r2SCAN+rVV10 gives a dangling bond on Si back-bonded to one Ge, one O and one Si near the interface between SiO$_2$ and Si$_{0.5}$Ge$_{0.5}$(001) strained to the Si lattice (0.7 Å into the Si0.5Ge0.5 from interface 2, total charge 0, reaction: Si• + HF → Si-F + H) (remark: one path at one site in one model; the released atom ends up bonded, not free; an end point may not be fully relaxed; the path dips below its end; not checked against measurements) a final-state energy on the reaction path, measured from the unreacted neutral dangling bond and isolated HF of -0.91 eV.